Computed values

We ran MACE-MPA-0 (machine-learned potential) on NaTiSe₂ [I4̄m2] (remark: without LO-TO splitting) and found that its highest zone-center phonon frequency is 242 cm⁻¹.
We ran r2SCAN on CuSc₂O [R3m] ((0001) biaxial strain, ε = +3%) and found that its strain normal to the (0001) plane is -2.409 %.
We ran GFN1-xTB (tight binding) on zinc-blende GaN (+3.6% shear, axes [110] and [001]) and found that its energy relative to the unstrained cell is 3.641 meV/atom and its shear stress is 2.503 GPa.
We ran PET-OMat-S (machine-learned potential) on HfRhAu2 [P4/mmm] and found that its elastic constant C44 is 77.23 GPa, its Poisson's ratio (Hill average) is 0.417, its longitudinal speed of sound in a polycrystal is 3.648 km/s, its transverse speed of sound in a polycrystal is 1.379 km/s and its elastic Debye temperature is 180.4 K.